Within PBE, rhombohedral RbUTeSe (R-3m, no. 166) is found to have a largest atomic moment of 2.59 μB, a magnetisation of 0.25 T, a size of the spin polarisation at Fermi level of 100 % and a lead of parallel spins over the best other order of 0.0 meV per magnetic atom.